Computed values

We ran RPBE on diffusion of the F interstitial or interstitialcy along the Σ3 (111)[1-10] symmetric tilt grain boundary in rock-salt TiN (remark: not checked against measurements) and found that its segregation energy from the same defect in bulk TiN (negative if bound) is -1.89 eV.